HSE06 ΔSCF on r²SCAN geometries gives the metal atom (of those within 4 Å) whose 1s level changes most at an O vacancy (charge +2) in InGaZnO4 in a low-density amorphous state at 5.24 g/cm³ (remark: not checked against measurements; a learned potential made the glass; some sites aren't minima in HSE06; some sites include a lasting rearrangement of the glass) an In 3d binding energy shift scatter (1σ, 5 sites where the selected atom is In) of 0.41 eV.
r²SCAN+rVV10 gives a Si atom (in a molecule with no bond to the surface; bonded to 3 H and N) of intact adsorbed SiH3(NiPr2) on α-cristobalite SiO2(101) with 4.9 Q³ silanols/nm² (coverage 0.61 per nm²) a minimum bond distance r_min(Si–H) of 1.48 Å, a maximum bond distance r_max(Si–H) of 1.49 Å, a bonded Si–N distance of 1.75 Å and a height h above the top non-H atom of the adsorbate-free slab of 2.5 Å.